Calculated properties

Crystal; Space group; Case; Functional; Remark; Defect formation energy with EF halfway between the VBM and CBM [eV]
rutile SnO2; P42/mnm; Hf on Sn's site, in the growth that favours it most; r2SCAN with HSE06 band edges; -; 0.33
monoclinic ZnAu2F8; P21/c; iron on the zinc site, at the chemical potential limit most favorable to the defect; r2SCAN with HSE06 band edges; -; 0.55
beta-La2WO6; P212121; chlorine on the oxygen site, 4a site, fractional coordinates 0.03, 0.94, 0.07, growth limit where the defect forms most readily; r2SCAN with HSE06 band edges; further charges may be stable; 0.65
titanite (calcium titanium silicate); C2/c; titanium-on-silicon antisite defect, at the chemical potential limit most favorable to the defect; r2SCAN with HSE06 band edges; -; 0.43
monoclinic Zn2GeSiN4; P21; aluminum on the germanium site, Δμ from equilibrium with the host's decomposition products; r2SCAN with HSE06 band edges; further charges may be stable; 0.84
PbB4O7; Pmn21; N on O's site, site 4b at 0.22 0.87 0.32, in the growth that favours it most; r2SCAN with HSE06 band edges; -; 0.98
monoclinic Sr8PtSi2O14; C2; aluminum on the silicon site, at the chemical potential limit most favorable to the defect; r2SCAN with HSE06 band edges; further charges may be stable; -0.74
monoclinic Mg5CdO6; C2/m; lithium on the cadmium site, at the chemical potential limit most favorable to the defect; r2SCAN with HSE06 band edges; -; -0.84
ilmenite-type magnesium metagermanate; R-3; germanium-on-magnesium antisite defect, at the chemical potential limit most favorable to the defect; r2SCAN with HSE06 band edges; further charges may be stable; 0.18
orthorhombic ordered Ba0.5Ca0.5O; Pnma; potassium on the barium site, at the chemical potential limit most favorable to the defect; r2SCAN with HSE06 band edges; -; -0.69
orthorhombic ZnBeTe2; Pmn21; beryllium self-interstitial, at the chemical potential limit most favorable to the defect; r2SCAN+rVV10 with HSE06 band edges; -; 2.53
monoclinic CaGeSiO5; C2/c; antimony on the germanium site, at the chemical potential limit most favorable to the defect; r2SCAN with HSE06 band edges; -; 0.18
cubic Ca6HfO8; Fm-3m; promethium on the calcium site, at the chemical potential limit most favorable to the defect; r2SCAN with HSE06 band edges; further charges may be stable; -1.07
monoclinic AuAsO4; C2/c; tungsten on the arsenic site, Δμ from equilibrium with the host's decomposition products; r2SCAN with HSE06 band edges; -; 1.63
CdSnF6; R-3; Al on Sn's site, in the growth that favours it most; r2SCAN with HSE06 band edges; further charges may be stable; 1.01
Hg3CdS4; I-42m; Mn on Cd's site, in the growth that favours it most; r2SCAN+rVV10 with HSE06 band edges; -; 0.03
Ca(OH)Cl; P63mc; Mn on Ca's site, in the growth that favours it most; r2SCAN with HSE06 band edges; -; 0.34
rhombohedral Ag3NSeO3; R3c; fluorine on the oxygen site, Δμ from equilibrium with the host's decomposition products; r2SCAN with HSE06 band edges; further charges may be stable; 0.78
hexagonal Hf2N2Se; P63/mmc; oxygen on the nitrogen site, at the chemical potential limit most favorable to the defect; r2SCAN with HSE06 band edges; further charges may be stable; -0.51
monoclinic BaHf(PO4)2; C2/m; aluminum on the hafnium site, at the chemical potential limit most favorable to the defect; r2SCAN with HSE06 band edges; further charges may be stable; -0.37
rhombohedral Mg3V2O8 (magnesium orthovanadate); R-3m; thulium on the magnesium site, at the chemical potential limit most favorable to the defect; r2SCAN with HSE06 band edges; further charges may be stable; 0.60
rutile HfO2; P42/mnm; N on O's site, in the growth that favours it most; r2SCAN with HSE06 band edges; further charges may be stable; 1.53
rhombohedral Ba3W2O9; R-3c; yttrium on the barium site, at the chemical potential limit most favorable to the defect; r2SCAN with HSE06 band edges; further charges may be stable; 1.67
orthorhombic Ti3GeO8; C222; aluminum on the titanium site, Wyckoff position 4k (0.25, 0.25, 0.75), at the defect's most favourable chemical potential limit; r2SCAN with HSE06 band edges; -; 0.83